At the HSE06@PBE level, an ultrathin sheet of MoTe2 (molybdenum ditelluride) shows an electron affinity of 3.3 eV.
According to LDA, ordered Hf0.75Zr0.25O2 (space group P1) has a conduction-band effective mass of 1.92 m0.
At the PBEsol level, As2KMnRu (space group I-4m2) shows a volume per atom of 20 A^3/atom.
At the HSE06@PBE level, CdZnS2 (space group P3m1) shows a computed band-gap energy of 2.3 eV.